DFT results

With r2SCAN meta-GGA, we obtain for PrSn$_{2}$ in Cmmm, no. 65 a D$_{calc}$ of 7.31 g/cc, an energy relative to competing phases of 0 meV per atom and an electronic DOS g(E$_{F}$) of 0.40 per eV per atom.